DFT results

compound & space group & case & theory & remark & average in-plane stress (tensile positive) [GPa] \\
\hline
C14 HfAl2 & P63/mmc & +3% biaxial strain in the (0001) plane & r2SCAN meta-GGA & - & 7.557 \\
ordered W$_{0.5}$Mo$_{0.5}$S$_{0.5}$Te$_{1.5}$ & Imm2 & (010) biaxial strain, ε = -2% & rev-vdW-DF2 & - & -3.641 \\
Ni2Ag3Cu2Ga & Pmmm & -1% biaxial strain in the (001) plane & DFT (PBE) & doubtful & -0.858 \\
GeSi2 & C2/m & -4.5% biaxial strain in the (001) plane, other dimensions held & DFT (PBEsol) & - & -11.99 \\
cubic perovskite caesium cadmium fluoride & Pm-3m & (001) in-plane biaxial strain of +2%, no out-of-plane cell relaxation & DFT (PBEsol) & - & 2.652 \\
cadmium zinc indium oxide CdZn$_{2}$In$_{2}$O$_{6}$ & R3m & under biaxial strain of +1.6% in the (11-20) plane, other dimensions fixed & DFT (PBEsol) & - & 4.417 \\
barium lead oxide BaPbO$_{3}$ & Imma & under biaxial strain of +2.4% in the (001) plane, other dimensions fixed & DFT (PBE) & - & 4.600 \\
GeSi$_{2}$N$_{4}$ & Cc & under biaxial strain of +2% in the (001) plane, other dimensions fixed & DFT (PBEsol) & - & 10.79 \\